Calculated properties

Q: What does RPBE on r2SCAN+rVV10 geometries give for a shorted capacitor of wurtzite Al0.67Sc0.33N (0001) between Ti-ended TiN(111) electrodes (8 cation planes thick, ordered alloy with zigzag chains of the rarer cation, rock-salt TiN strained to fit the film, abrupt single-domain model, polarized from bottom to top, with one added H atom in the layer of cation plane 5 from the bottom, one per 55 Å², neutral cell) (remark: not checked against measurements; the electrode is strained by up to 5.6%)?
A: The formation energy of the added H, relative to H2 at 0 K, uncorrected is 1.41 eV.